compound	space group	system	functional	remark	result
hydroxylated m-ZrO2(-111) slab carrying 4.5 bridging OH per nm²	-	H2O adsorbed on a full inhibitor layer of acetic acid (bound by AcOH + OH* → C2H3O2* + H2O; 4.5 per nm²), at a gas pressure of 10 Pa, in a 1.33 nm² simulation cell	transition-state theory on r2SCAN+rVV10	this method missed its lab check on layers' densities and losses	log₁₀ of the equilibrium fractional surface coverage of the undissociated molecule at 250 °C, reactions excluded -0.9
In-Ga-Zn oxide (amorphous, 5:1:6 metal atomic ratio)	-	O atom (bonded to 1 In and 3 Zn; 3.13 Å from the defect) at an O vacancy holding two H (charge +2; as one H on metal and a hydroxyl; the missing O was bonded to 1 In, 1 Ga and 1 Zn; nearest metals Zn at 1.7 Å, Ga at 2.0 Å, In at 2.8 Å, Zn at 3.3 Å and Zn at 3.3 Å)	DFT (r2SCAN)	not checked against measurements; a learned potential made the glass; without the cell's charged background, about 0.2 eV higher per unit of positive charge; with the core hole its sign may differ	initial-state chemical shift of the O 1s binding energy from its mean in the defect-free film 0.20 eV; O 1s binding energy shift in the initial-state approximation, relative to the same atom without the defect -0.02 eV
the gas-phase dissociation MoF5(NCO) → MoF5 + NCO	-	-	PBE0-D3(BJ)//ωB97X-D3(BJ)	not checked against measurements	BDE at 0 K 2.46 eV
Cu diffusing along the (10-13)[1-210] STGB of hcp Ru	-	-	DFT (r2SCAN)	this method missed its lab check	diffusion barrier of the Cu_RuV_Ru pair along [1-210] 1.19 eV; diffusion barrier of the Cu_RuV_Ru pair along [30-3-2] 2.97 eV
NiSi	Pnma	interstitial Na	PBEsol on r2SCAN geometries	not checked against measurements; it pushes an atom of Ni off its site	impurity formation energy of Na with μ_Na = E_bulk(Na) 4.21 eV
single F-for-O substitution in an amorphous oxide with cation composition In:Ga:Zn = 2:1:3	-	4-fold O site, pre-defect distances 1.98/2.02 Å to Zn and 2.07/2.23 Å to In	hybrid DFT (HSE06)	a learned potential made the glass; not checked against measurements; one site in one model	incorporation energy of ½F2 into the O vacancy (initial charge 0, final charge +1, Fermi energy at the CBM, negative if exothermic) -4.10 eV; incorporation energy of ½F2 into the O vacancy (initial charge +2, final charge +1, Fermi energy at the CBM, negative if exothermic) -5.32 eV
O2 adsorbate on the (0001) surface of α-quartz SiO2 with a geminal silanol coverage of 9.7 per nm²	-	molecularly adsorbed at 0.70 per nm²	r2SCAN+rVV10	-	minimum nonbonded O(ads)···Si(surf) distance 3.39 Å; largest change in O-O bond length on adsorption 0.000 Å
otherwise clean Si(001)-2×1, with one C atom in the nearest like top site that isn't bonded to the site	-	reaction SiH2* → SiH* + H* (decomposition of an adsorbed fragment; the group's H moves to a surface Si atom that is bonded to its site) bridging neighbouring atoms of two dimers in one row (Si and Si), 2.36 nm² cell	transition-state theory on r2SCAN+rVV10	this method missed its lab check on barriers; a state with two lone dangling bonds may have a lower, spin-polarized form	lg(k/s⁻¹) at 400 °C 6.3; lg(k/s⁻¹) at 600 °C 7.8; lg(k/s⁻¹) at 800 °C 8.8; lg(k/s⁻¹) at 1000 °C 9.5
ordered Hf0.5Zr0.5O2	Pc	V_O-H_i complex, polar orthorhombic phase, Hf and Zr in alternate (001) planes, charge +1, at a 3-fold site of O, C1 symmetry, local vibrational mode: the highest of 3	DFT (r2SCAN)	the H fills the vacancy; the structure may be metastable in r2SCAN	ν_harm 1294 cm-1; wavenumber ν̃ in the harmonic approximation for ²H on the defect's H site 931 cm-1
amorphous InGaZnO4 with 6.9 OH groups per square nanometer	-	reaction O-H* + SiH3(NiPr2) → O-SiH3* + HNiPr2 (first ligand exchange), 1.16 nm² supercell	r2SCAN+rVV10	one patch of a glass that a learned potential made	Bader charge of the reacting O atom at the transition state -1.30 e; Bader charge of the reacting H atom at the transition state 0.52 e; Bader charge of the reacting Si atom at the transition state 2.87 e; Bader charge of the reacting N atom at the transition state -1.37 e
the aqueous cleavage of the Ge-Si bond of Ge(SiH3)2(OH)-SiH3 (a cluster model of SiGe) by water	-	3 further explicit waters, in pure water, direct path with no adduct	ωB97M-V/SMD//B3LYP-D4	this method missed its lab check; ωB97M-V's barriers for Ge and SiGe are far above those from measured etch rates	Gibbs free energy barrier at 25 °C (largest rise from the reactants or any preceding minimum) 164.1 kJ/mol; decadic logarithm of the Eyring–Polanyi rate per bond in s⁻¹ at 25 °C in neat water -15.9
gaseous CdI	-	name: cadmium monoiodide	ωB97X-D3(BJ)	-	q_Hirshfeld(Cd) 0.30 e; q_Hirshfeld(I) -0.30 e; unpaired spin population on cadmium from Hirshfeld analysis 0.77; unpaired spin population on iodine from Hirshfeld analysis 0.23